Calculated properties

crystal, space group, method, plasma frequency [eV], rms Fermi velocity [×10⁵ m/s], resistivity times mean free path [×10⁻¹⁶ Ω m²], lowest plasma frequency [eV], highest plasma frequency [eV], resistivity times mean free path along best axis [×10⁻¹⁶ Ω m²]
Ag4Ba3Ca3, "Amm2, orthorhombic", r²SCAN, 2.22, 2.88, 30.7, 2.02, 2.41, 26.8